[r2SCAN-D4//ωB97X-D3(BJ)] homogeneous gas-phase protolytic reaction between WHF₅ and H₂ producing WH₂F₄ and HF (remark: the same calculation in ωB97M-V missed its lab check on activation energies): singlet TS enthalpy relative to isolated reactants (T = 298 K) = 102.6 kJ mol⁻¹
[ωB97M-V//ωB97X-D3(BJ)] gas-phase reaction (C5H5)Rh(CH2CHCHCH2) + HCl → Rh(CH₂CHCHCH₂)Cl + cyclopentadiene (remark: this method missed its lab check on activation energies; part of the path wasn't followed, so the barrier may be higher): singlet TS enthalpy relative to isolated reactants (T = 298 K) = 101.4 kJ mol⁻¹
[PBE0-D3(BJ)//ωB97X-D3(BJ)] protolysis reaction RuF₅(g) + (CH₃)₂NNH₂(g) → Ru(CH₃N(CH₃)NH)F₄(g) + HF(g) (remark: the same calculation in ωB97M-V missed its lab check on activation energies): ΔH‡(298 K) from separated reactants on the quartet surface = -142.4 kJ mol⁻¹
[PBE0-D3(BJ)//ωB97X-D3(BJ)] homogeneous gas-phase protolytic reaction between HfCl₄ and HBr producing HfBrCl₃ and HCl (remark: the same calculation in ωB97M-V missed its lab check on activation energies): singlet TS enthalpy relative to isolated reactants (T = 298 K) = 10.9 kJ mol⁻¹
[r2SCAN-D4//ωB97X-D3(BJ)] vapor-phase ligand metathesis of RuCl₄ with SiH₂Cl₂ giving RuHCl₃ and SiHCl₃ (remark: not checked against measurements; a ground state's spin is unsure): singlet TS enthalpy relative to isolated reactants (T = 298 K) = 58.6 kJ mol⁻¹
[PW6B95-D3(BJ)//ωB97X-D3(BJ)] gas-phase oxidative addition WCp2 + Cl2 → WCp2Cl2 (remark: the same calculation in ωB97M-V missed its lab check on activation energies; strong spin-orbit coupling is left out): Δ‡H at 298 K (triplet PES, referenced to separated reactants) = -11.6 kJ mol⁻¹
[ωB97M-V//ωB97X-D3(BJ)] the gas-phase oxygen transfer Rh(hfac)(CO)2 + N2O → RhO(hfac)(CO)2 + N2, hfac: hexafluoroacetylacetonate (remark: this method missed its lab check on activation energies; a far lower saddle may exist): Δ‡H at 298 K (triplet PES, referenced to separated reactants) = 215.1 kJ mol⁻¹
[r2SCAN-D4//ωB97X-D3(BJ)] gas-phase abstraction Rh(Me-amd)(CO)₂ + O → Rh(CH₃NC(CH₂)NCH₃)(CO)₂ + OH, Me-amd: N,N'-dimethylacetamidinate (remark: the same calculation in ωB97M-V missed its lab check on activation energies; the saddle lies below the separated products): Δ‡H at 298 K (triplet PES, referenced to separated reactants) = -79.1 kJ mol⁻¹
[PBE0-D3(BJ)//ωB97X-D3(BJ)] abstraction reaction B(CH₃)₃ + Cl → B(CH₂)(CH₃)₂ + HCl in the gas phase (remark: the same calculation in ωB97M-V missed its lab check on activation energies; the saddle lies below the separated products; a lower saddle may exist): activation enthalpy at 298 K relative to the separated reactants on the doublet surface = -38.2 kJ mol⁻¹
[ωB97M-V//ωB97X-D3(BJ)] protolysis reaction HfCl₄(g) + CH₃CH(CH₃)OH(g) → Hf(CH₃CH(CH₃)O)Cl₃(g) + HCl(g) (remark: this method missed its lab check on activation energies): singlet TS enthalpy relative to isolated reactants (T = 298 K) = -9.9 kJ mol⁻¹
[PBE0-D3(BJ)//ωB97X-D3(BJ)] the gas-phase ligand exchange MoBr4 + SiH(CH3)3 → MoHBr3 + SiBr(CH3)3 (remark: not checked against measurements): Δ‡H at 298 K (triplet PES, referenced to separated reactants) = 55.6 kJ mol⁻¹
[PBE0-D3(BJ)//ωB97X-D3(BJ)] vapor-phase ligand metathesis of SiH₂ClCH₃ with SiH₄ giving SiH₃Cl and SiH₃CH₃ (remark: not checked against measurements): singlet TS enthalpy relative to isolated reactants (T = 298 K) = 249.1 kJ mol⁻¹
[r2SCAN-D4//ωB97X-D3(BJ)] gas-phase oxidative addition IrCp + H2O → IrHCp(OH) (remark: the same calculation in ωB97M-V missed its lab check on activation energies; strong spin-orbit coupling is left out): singlet TS enthalpy relative to isolated reactants (T = 298 K) = -76.0 kJ mol⁻¹
[PBE0-D3(BJ)//ωB97X-D3(BJ)] reaction of MoOCl₃ with Si₂Cl₆ to form MoO(SiCl₃)Cl₂ and SiCl₄ in the gas phase (remark: not checked against measurements): activation enthalpy at 298 K relative to the separated reactants on the doublet surface = 155.5 kJ mol⁻¹
[ωB97M-V//ωB97X-D3(BJ)] vapor-phase protolysis SiCl(CH₃)₂(N(CH₃)₂) + HCl → SiCl₂(CH₃)(N(CH₃)₂) + CH₄ (remark: this method missed its lab check on activation energies): singlet TS enthalpy relative to isolated reactants (T = 298 K) = 150.9 kJ mol⁻¹
[PW6B95-D3(BJ)//ωB97X-D3(BJ)] Ir(Me-amd)(CO) + H₂O → IrH(Me-amd)(OH)(CO) (oxidative addition, gas phase), Me-amd: N,N'-dimethylacetamidinate (remark: the same calculation in ωB97M-V missed its lab check on activation energies): singlet TS enthalpy relative to isolated reactants (T = 298 K) = -32.9 kJ mol⁻¹
[PW6B95-D3(BJ)//ωB97X-D3(BJ)] gas-phase oxidative addition Rh(EtCp) + CH3CH2I → Rh(C2H5)(EtCp)I (remark: the same calculation in ωB97M-V missed its lab check on activation energies; backside and radical paths weren't searched): Δ‡H at 298 K (triplet PES, referenced to separated reactants) = -61.6 kJ mol⁻¹
[r2SCAN-D4//ωB97X-D3(BJ)] protolysis reaction MoBr₄(g) + (CH₃)₃CNH₂(g) → Mo((CH₃)₃CNH)Br₃(g) + HBr(g) (remark: the same calculation in ωB97M-V missed its lab check on activation energies): Δ‡H at 298 K (triplet PES, referenced to separated reactants) = 30.4 kJ mol⁻¹
[r2SCAN-D4//ωB97X-D3(BJ)] reaction of WBr₅ with SiHCl₃ to form W(SiCl₃)Br₄ and HBr in the gas phase (remark: not checked against measurements; strong spin-orbit coupling is left out): activation enthalpy at 298 K relative to the separated reactants on the doublet surface = 109.6 kJ mol⁻¹
[r2SCAN-D4//ωB97X-D3(BJ)] homogeneous gas-phase protolytic reaction between Si(NH₂)(OCH₃)₃ and NH₃ producing Si(NH₂)₂(OCH₃)₂ and CH₃OH (remark: the same calculation in ωB97M-V missed its lab check on activation energies): singlet TS enthalpy relative to isolated reactants (T = 298 K) = 92.3 kJ mol⁻¹
[CCSD(T)//ωB97X-D3(BJ)] homogeneous gas-phase protolytic reaction between Si(CH₃)₃(OCH₃) and CH₃OH producing Si(CH₃)₂(OCH₃)₂ and CH₄ (remark: the same calculation in ωB97M-V missed its lab check on activation energies): singlet TS enthalpy relative to isolated reactants (T = 298 K) = 164.3 kJ mol⁻¹
[PW6B95-D3(BJ)//ωB97X-D3(BJ)] the gas-phase protolysis WCl4F2 + HF → WCl3F3 + HCl (remark: the same calculation in ωB97M-V missed its lab check on activation energies): singlet TS enthalpy relative to isolated reactants (T = 298 K) = 65.5 kJ mol⁻¹
[ωB97M-V//ωB97X-D3(BJ)] gas-phase reaction Ir[MeC(NMe)2](CO)₂ + CH₃ → Ir(CH₃NC(CH₃)NCH₂)(CO)₂ + CH₄, Me-amd: N,N'-dimethylacetamidinate (remark: this method missed its lab check on activation energies): activation enthalpy at 298 K relative to the separated reactants on the doublet surface = 32.6 kJ mol⁻¹
[r2SCAN-D4//ωB97X-D3(BJ)] gas-phase reaction Cu[MeC(NMe)2] + CH₃ → Cu(CH₃NC(CH₂)NCH₃) + CH₄, Me-amd: N,N'-dimethylacetamidinate (remark: the same calculation in ωB97M-V missed its lab check on activation energies): activation enthalpy at 298 K relative to the separated reactants on the doublet surface = 25.2 kJ mol⁻¹